formula & space group & theory & remark & energy relative to the composition-weighted average of Cs$_2$KMoBr$_6$ and Cs$_2$KMoCl$_6$ in their Fm$\bar{3}$m forms [meV per atom] \\
\hline
Br$_3$Cl$_3$Cs$_2$KMo & Fmm2 & DFT (PBEsol) & doubtful: the cell and its end members may not have kept one structure & 2.453 \\
Cs2KMoBr4Cl2 & I4/mmm & DFT (PBEsol) & doubtful: the cell and its end members may not have kept one structure & 2.065 \\